DFT results

When AlN (wurtzite), Sc content 25% of all cation sites, adjacent basal planes filled in turn by Sc (Al36Sc12N48 supercell, cell shape and volume relaxed to zero stress) is calculated with HSE06 (remark: the same calculation in r2SCAN+rVV10 missed its lab check), the optical dielectric constant normal to the c-axis is 4.70 and the ε_∞ parallel to c is 4.67.
When SiH(GeH3)2-H + OH⁻ (aqueous Si-H cleavage, SiGe cluster model) (explicit solvation by 3 further H2O, 1 mol dm⁻³ etchant, by an associative mechanism) is calculated with PBE0-D3(BJ)/SMD//B3LYP-D4 (remark: this method missed its lab check; the change with temperature is unreliable), the log10 of the Eyring rate constant per bond (s⁻¹) at 80 °C and 1 M etchant is 0.9.
We ran transition-state theory on rev-vdW-DF2//r2SCAN+rVV10 on the reaction SiH2Cl2(g) → SiH2Cl* + Cl* (dissociative adsorption) at the two atoms of one dimer (bare Si and bare Si) on H-terminated Si(001)-(2×1) apart from the reaction site, with one subsurface C atom directly below the reaction site (surface cell area 2.36 nm²) (remark: r2SCAN+rVV10 missed its lab check on barriers) and found that its log10 of the rate coefficient in s⁻¹ for crossing the barrier out of the adsorbed state at 800 °C is 11.5 and its log10 of the rate coefficient in s⁻¹ for crossing the barrier out of the adsorbed state at 1000 °C is 11.6.
We ran r2SCAN on HSE06 geometries on a Si vacancy defect in α-quartz silica (charge -3, spin 1/2, about C1 symmetry, nucleus: Si with 4 O at 1.61 to 1.62 Å, part of the defect, 3.88 Å from the atom with the most spin) (remark: HSE06, which gave the structure, may spread the hole too far; the isotropic part lacks core polarization) and found that its ²⁹Si isotropic hf coupling (A_xx + A_yy + A_zz)/3 is 0.03 MHz and its b(²⁹Si) (A∥ = a + 2b) is -0.22 MHz.
When an In atom (bonded to 6 O; 2.70 Å from the defect) at interstitial H (charge -1; as a hydroxyl; nearest metals In at 2.4 Å, In at 2.5 Å, In at 2.6 Å, In at 2.7 Å and In at 2.9 Å) in a-In–Ga–Zn–O with cation ratio In:Ga:Zn = 10:1:1 is calculated with r2SCAN (remark: such values missed their lab check, which had only other elements; a learned potential made the glass; the structure isn't a minimum in HSE06; it may ionize in a larger cell; metals trap two of the electrons, and in HSE06 such forms are almost never as stable as charge +1; includes a lasting rearrangement of the glass), the ¹¹⁵In quadrupole coupling C_Q (eQV_zz/h) is 158 MHz and the asymmetry η_Q of the quadrupole coupling tensor is 0.87.
We ran r2SCAN on the (43-74) twin boundary of TaN in its WC-type structure (remark: not checked against measurements; a lower structure may exist) and found that its separation energy per unit area with respect to the crystal's relaxed free surfaces is 3.88 J/m².
When Zn/Ta co-doped zinc-blende AlN (16.7% Zn and 8.33% Ta, as fractions of cation sites) (fully relaxed, single Al36Zn8Ta4N48 SQS) is calculated with r2SCAN+rVV10, the CN_eff(Al) is 3.9, the average bond length l_av of Al is 1.891 angstrom, the CN_eff(Ta) is 3.9, the average bond length l_av of Ta is 1.939 angstrom, the CN_eff(Zn) is 3.7 and the average bond length l_av of Zn is 2.015 angstrom.
We ran r2SCAN on an O atom (bonded to 2 In and 2 Zn; 2.96 Å from the defect) at an O vacancy holding one H (charge +1; as H on metal; the missing O was bonded to 1 In, 1 Ga and 2 Zn; nearest metals In at 2.0 Å, Zn at 2.3 Å, Zn at 2.4 Å, Ga at 2.7 Å and Zn at 3.5 Å) in a-In–Ga–Zn–O with cation ratio In:Ga:Zn = 1:1:2 (remark: such values missed their lab check; a learned potential made the glass; includes a lasting rearrangement of the glass) and found that its ¹⁷O quadrupole coupling constant (C_Q) is 1.37 MHz and its asymmetry η_Q of the quadrupole coupling tensor is 0.61.
When the reaction [C4H9S]* + Ru(chd)(CO)3 → [C4H9S]Ru(chd)(CO)2* + CO (Ru(chd)(CO)3 = tricarbonyl(1,3-cyclohexadiene)ruthenium) at a full inhibitor layer of butanethiol (bound by BuSH → C4H9S* + ½ H2; 5.6 per nm²), less one molecule per cell, on clean TiN(100) (1.78 nm² surface unit cell) is calculated with optB88-vdW//r2SCAN+rVV10 (remark: not checked against measurements; other bonds change too; the reference layer relaxed to a lower form), the reaction energy before product desorption, relative to the separated reactants is 0.98 eV and the overall energy change of reaction from isolated reactants to isolated products is 1.01 eV.
We ran HSE06 + one-dimensional multiphonon theory on Cr on In's site in bixbyite In2O3 (space group Ia-3) (on the In site with 6 O neighbours at a mean 2.19 Å, net spin 1 μB at charge +2 and 2 μB at charge +1) (remark: the host also self-traps holes; the repulsion is overstated; such values missed their lab check badly, and real capture can be far faster) and found that its hole capture cross section by direct multiphonon emission at 300 K for the defect in charge state +1 is 4.7e-22 cm², its hole capture cross section by direct multiphonon emission at 150 K for the defect in charge state +1 is 5.5e-24 cm², its hole capture cross section by direct multiphonon emission at 450 K for the defect in charge state +1 is 3.9e-21 cm², its hole trapping coefficient at 300 K via direct multiphonon emission, trap charge state +1 prior to capture is 2.5e-15 cm³/s and its E_a(σ_p) near 300 K, q = +1 before capture is 0.15 eV.
When a Be-on-Al substitution in monoclinic GaAl7N8 (space group Cm, monoclinic) (chemically ordered alloy, 4b site, 4 N neighbors, mean bond length 1.89 Å) is calculated with r2SCAN with HSE06 band edges + a polaron self-interaction correction (remark: such peaks were too low in GaN; this method missed its lab check on levels), the emission maximum assuming radiative electron capture by a center of charge 0 is 2.93 eV.
We ran LDA on La/Ta co-doped tetragonal Hf0.5Zr0.5O2 (P42/nmc) with 12.5% La and 12.5% Ta on the cation sites (fully relaxed, single Hf12Zr12La4Ta4O64 SQS) (remark: the same calculation in r2SCAN+rVV10 missed its lab check; the tetragonal cell is distorted, and is tetragonal only on average; the atoms moved further after the cell was relaxed, which leaves some stress) and found that its mean strain-clamped static permittivity, electronic plus ionic is 37.0, its lowest principal static κ at fixed strain is 28.4, its intermediate principal component of the static permittivity tensor (clamped) is 35.0 and its highest principal component of the static clamped-strain permittivity is 47.7.
When a Ga atom (bonded to 4 O at 1.81 to 1.87 Å) in amorphous InGaZnO4 of low density (5.24 g/cm³) (defect-free, quenched sample 7) is calculated with HSE06 on r2SCAN geometries (remark: such values missed their lab check; a learned potential made the glass), the nuclear quadrupole coupling constant C_Q of ⁷¹Ga is -17.8 MHz.
When gaseous SiFClBrI (name: bromochlorofluoroiodosilane) is calculated with B2GP-PLYP-D3(BJ)//ωB97X-D3(BJ), the VIE is 10.19 eV and the adiabatic ionization potential is 9.91 eV.
When KHgAs (space group P63/mmc) (r2SCAN structure) is calculated with r2SCAN + Boltzmann transport with a constant relaxation time (remark: this method missed its lab check on Hall coefficients for a constant mean free path; without dispersion, so weakly bound layers or chains may lie too far apart; its Fermi surface is small, so slight doping could change this greatly; it has a gap, or nearly one, in some functional, so may be no metal; the mean Hall coefficient's sign depends on the scattering that is assumed; may not be converged; so anisotropic that a polycrystal's value can lie far from the mean), the ordinary low-field Hall coefficient R_H for B ∥ a at 295 K (negative for electrons) is -358 ×10⁻¹⁰ m³/C, the ordinary Hall resistivity per unit field ρ_H/B at 295 K for weak B along c (negative for electron-like conduction) is -1240 ×10⁻¹⁰ m³/C and the ordinary ⟨R_H⟩ (295 K, B → 0, orientation average) is -650 ×10⁻¹⁰ m³/C.
We ran a collision-limit estimate on ωB97M-V//PBE0-D3(BJ) on the gas-phase reaction GeCl3(O2CH) → GeCl3 + O2CH (remark: not checked against measurements) and found that its log10 k_∞ (s⁻¹), upper bound, 200 °C is -21.6, its log10 k_∞ (s⁻¹), upper bound, 300 °C is -14.5 and its log10 k_∞ (s⁻¹), upper bound, 400 °C is -9.5.
We ran RPBE + defect scattering theory on a monovacancy in cubic niobium (Nb) (space group Im-3m, cubic) and found that its residual resistivity per atomic percent in the dilute limit is 5.22 μΩ cm per at.%.
We ran r2SCAN + Boltzmann transport with a constant relaxation time on trigonal Ni2Ga3 (space group P-3m1, trigonal) (r2SCAN-relaxed structure) (remark: this method missed its lab check on Hall coefficients for a constant mean free path) and found that its ordinary low-field Hall coefficient R_H for B ∥ a at 295 K (negative for electrons) is 2.63 ×10⁻¹⁰ m³/C, its ordinary Hall resistivity per unit field ρ_H/B at 295 K for weak B along c (negative for electron-like conduction) is 3.71 ×10⁻¹⁰ m³/C and its ordinary ⟨R_H⟩ (295 K, B → 0, orientation average) is 2.99 ×10⁻¹⁰ m³/C.
When gaseous NiH⁻ (triplet, anion of: nickel monohydride) is calculated with ωB97X-D3(BJ) (remark: a ground state's spin is unsure), the q_Hirshfeld(Ni) is -0.75 e, the q_Hirshfeld(H) is -0.25 e, the integrated spin density on the Ni atom (Hirshfeld partitioning) is 1.91 and the integrated spin density on the H atom (Hirshfeld partitioning) is 0.09.
We ran HSE06 on r2SCAN geometries on an O atom (bonded to 1 In and 2 Ga; 3.76 Å from the defect) at an O vacancy (charge 0; the missing O was bonded to 1 In and 2 Ga; nearest metals Ga at 1.6 Å, Ga at 1.8 Å, In at 2.2 Å, Ga at 3.2 Å and Ga at 3.5 Å) in amorphous In-Ga oxide (In:Ga = 1:2) (remark: such values missed their lab check; a learned potential made the glass) and found that its ¹⁷O quadrupole coupling constant (C_Q) is -4.98 MHz.
When Ta2AlC MAX phase (space group P63/mmc, hexagonal) is calculated with r2SCAN (remark: not checked against measurements), the resistivity–mean free path product for transport along a, constant-λ approximation is 10.2 ×10⁻¹⁶ Ω m², the c-axis ρ₀λ figure of merit in the constant-mean-free-path approximation is 46.2 ×10⁻¹⁶ Ω m² and the directionally averaged resistivity–mean free path product, constant-λ approximation is 13.8 ×10⁻¹⁶ Ω m².
When an O atom (of a hydroxyl; neighbours Ga at 1.90 Å (which has 4 O), Zn at 2.04 Å (4 O); H at 0.981 Å; 0.98 Å from the defect) at interstitial H (charge +1; as a hydroxyl; nearest metals Ga at 2.4 Å, Zn at 2.6 Å, In at 2.6 Å, Ga at 3.1 Å and Ga at 3.5 Å) in amorphous In-Ga-Zn oxide (In:Ga:Zn = 1:1:4) is calculated with r2SCAN ΔSCF (remark: a learned potential made the glass; without the cell's charged background, about 0.2 eV higher per unit of positive charge), the O 1s core-level binding energy shift relative to the O average in the defect-free film is 1.94 eV.
We ran ωB97M-V/SMD//B3LYP-D4 on the aqueous cleavage of the Si-O bond of Si(OH)3-OCH3 (a cluster model of deposited SiO2) by water (associative reaction in pure water with 3 more waters included explicitly) (remark: this method missed its lab check) and found that its electronic energy of the entrance-channel complex relative to the separated-reactant asymptote is -42.9 kJ/mol, its electronic energy change from the separated reactants to the first transition state (forming the Si-O bond) is 2.7 kJ/mol, its ΔE_el (separated reactants → INT1 adduct) is 0.4 kJ/mol, its electronic energy change from the isolated reactants to transition state 2 (3 transfers of hydrogen) is 31.7 kJ/mol, its ΔE_elec of INT2 (adduct) vs. separated reactants is -9.9 kJ/mol and its electronic energy ΔE of the third TS (rupture of the Si–O bond) measured from the isolated reactants is -0.2 kJ/mol.
We ran B2GP-PLYP-D3(BJ)//ωB97X-D3(BJ) on the gas-phase dissociative ionization e⁻ + HfCl2(NEtMe) → HfCl(NEtMe)⁺ (rearranged) + Cl + 2 e⁻ (remark: not checked against measurements) and found that its 0 K thermochemical limit for the reaction is 11.34 eV.